DFT results

compound, symmetry, case, functional, result
CoNi2CuAl4, P4mm, "Co_Ni⁰ (site 1 of 2), 32-atom cell", vdW-DF2, mean density of states in a window of roughly ±0.4 eV centred on EF 0.387 states/eV per atom; spin polarization near EF 5.33 %; net spin magnetic moment per cell 1.736 μ_B; highest spin magnetic moment among all atomic sites 0.453 μ_B
Sr2ZnGa3Al4, P-4m2, "Hg_Ga (4-fold site), 1 in 12", r²SCAN+SOC, mean density of states in a window of roughly ±0.4 eV centred on EF 0.242 states/eV per atom
Cr3Fe3GeAs2, P-62m, -, PBEsol, cell volume per atom 12.3 Å3/atom
B5P2AsBiSb, P1, -, r²SCAN, transverse wave speed cT in a polycrystalline solid 4.526 km/s; Debye temperature derived from elastic moduli 603.6 K